Simulation summary

rhombohedral Be₂Zn₃S₃Te₂ (space group R3m) / HSE06 / electron effective mass m* 0.23 m_0
CdI2-type nickel(IV) oxide, under +3.38% shear between [11-20] and [1-100] / rev-vdW-DF2 (remark: doubtful) / electron effective mass m* 0.74 m_0
MgZn5S5Se (space group P3m1) / r²SCAN / electron effective mass m* 0.19 m_0
AsSI (space group P-1) / rVV10 / electron effective mass m* 0.49 m_0
rhombohedral NaSc₂NbO₆ (space group R3) / PBEsol / electron effective mass m* 2.52 m_0
orthorhombic lead(II) carbonate (space group Pmmn) / LMBJ / electron effective mass m* 0.94 m_0
double perovskite strontium aluminum niobate, +3.6% [111] uniaxial strain / LDA / electron effective mass m* 0.86 m_0
rhombohedral Pb₄CdSe₂Te₃ (space group R3m) / PBEsol / electron effective mass m* 0.16 m_0
triclinic ScAu₃O₆ (space group P-1) / SCAN+rVV10 / electron effective mass m* 1.49 m_0
InSnO3 (space group P-31m) / PBEsol / electron effective mass m* 0.20 m_0
GaAl4As5 (space group I-4m2), +2% uniaxial strain along [110], other dimensions held / vdW-DF / electron effective mass m* 0.14 m_0
monoclinic C₁₂H₈AgN₅O₃ (space group C2), P = 4 GPa / PBEsol+D3(BJ) / electron effective mass m* 1.80 m_0